transition-state theory on r²SCAN+rVV10 gives the reaction OH* + Hhfac → hfac* + H2O (Hhfac = hexafluoroacetylacetone (enol)) on amorphous SiO2 with 4.1 OH/nm² (1.45 nm² surface unit cell, gas-phase pressure of 10 Pa) (remark: this method missed its lab check on sticking probabilities; one patch of a glass that a learned potential made; the slab has a lower form) a log10 of the net turnover frequency in s⁻¹ at 150 °C, neglecting competing reactions of -6.2, a log10 of the net turnover frequency in s⁻¹ at 250 °C, neglecting competing reactions of -5.7, a log10 of the net turnover frequency in s⁻¹ at 350 °C, neglecting competing reactions of -5.4 and a log10 of the net turnover frequency in s⁻¹ at 450 °C, neglecting competing reactions of -5.1.